Computed values

ωB97M-V/SMD//B3LYP-D4 with no outer waters run on [Sr(C2H4NO2)(OH)(H2O)6] dissolved in water, distorted dodecahedral, singlet, ligand bound by 1 carboxyl O; ligand, in any protonation state: glycinate finished: Sr–ligand Wiberg bond order (carboxyl O donor) = 0.05, bond order between strontium and coordinated OH⁻ from Wiberg analysis = 0.05, smallest Sr–O(water) Wiberg bond index (WBI) = 0.04, max. WBI(Sr–OH2) = 0.06